Computed values

Ga2BP3 in P3m1, No. 156, in the unit cell of Ga2BAs3 | HSE03 | theoretical smallest direct gap: 1.167 eV
GaAl4N2P3 in I-4m2, +1.6% biaxial strain in the (001) plane | HSE06 | theoretical smallest direct gap: 0.775 eV | energy relative to the unstrained cell: 4.252 meV/atom | mean in-plane stress, positive in tension: 2.678 GPa
ordered Mg0.2Hg0.2Zn0.6S in R3m, No. 160 | DD-r²SCANH+SOC | theoretical smallest direct gap: 2.472 eV
ordered Ga0.25Al0.75P0.75Sb0.25 in Pmm2, No. 25 | PBEsol | theoretical smallest direct gap: 0.781 eV
copper(I) dicyanamide in Cmcm, No. 63, (001) biaxial strain, ε = +1% | r²SCAN+D3(BJ) | theoretical smallest direct gap: 2.527 eV
TlMgCuS2 in P2/c, No. 13, at 1.5 GPa | DD-RSH-CAM | theoretical smallest direct gap: 3.179 eV
CuPS in Pnma, No. 62 | HSE06 (remark: doubtful) | theoretical smallest direct gap: 0.724 eV
iodyl fluoride in Cc, No. 9 | QSGW | theoretical smallest direct gap: 5.085 eV
MgCdZn4Se2Te4 in C222, No. 21, +2.4% [100]/[010] shear strain | r2SCAN | theoretical smallest direct gap: 1.623 eV
HfPt2S6 in C2/m | RS-DDH+SOC | theoretical smallest direct gap: 1.976 eV
zircon-type hafnium silicate, (001) biaxial strain, ε = +1.5% | HSE06 | theoretical smallest direct gap: 7.358 eV
Hg2ZnSeTe2 in Imm2, No. 44, -3.6% axial strain in the [100] direction | r²SCAN+D3(BJ)+SOC (remark: doubtful: the gap is so narrow that the bands may be crossed or inverted) | theoretical smallest direct gap: 0.131 eV